First-principles data

Mg2AsP7 [P1], -1% biaxial strain in the (001) plane | DFT-PBEsol | energy relative to the unstrained cell 1.359 meV/atom | mean in-plane stress, positive in tension -1.115 GPa
In2Al3PAs4 [I-4m2], +2.4% shear strain between [001] and [100] | DFT-PBEsol | energy relative to the unstrained cell 1.934 meV/atom | shear stress 1.065 GPa
Bi4Se3O4 [Amm2], -1.2% biaxial strain in the (010) plane | SevenNet-0 (machine-learned potential) | energy relative to the unstrained cell 1.797 meV/atom | mean in-plane stress, positive in tension -1.197 GPa
3R-MoS2 [R3m], +3% uniaxial strain along [11-20] | SevenNet-0+D3(BJ) (machine-learned potential) | energy relative to the unstrained cell 6.795 meV/atom | uniaxial stress, positive in tension 4.177 GPa
InGa3P4 [P3m1], -2.4% biaxial strain in the (10-10) plane | DFT (LDA) | energy relative to the unstrained cell 14.05 meV/atom | mean in-plane stress, positive in tension -4.457 GPa
CrTiSi3C5 [P3m1], +1% biaxial strain in the (0001) plane | CHGNet 0.3.0 (machine-learned potential) | energy relative to the unstrained cell 1.375 meV/atom | mean in-plane stress, positive in tension 2.062 GPa
Mg2AgGaSe4 [I-42m], +1.12% shear strain between [100] and [001] | DFT-PBEsol | energy relative to the unstrained cell 0.216 meV/atom | shear stress 0.245 GPa
InGa3AsBi3 [Amm2], +1% biaxial strain in the (001) plane, other dimensions held | r2SCAN+rVV10 | energy relative to the unstrained cell 1.958 meV/atom | mean in-plane stress, positive in tension 1.000 GPa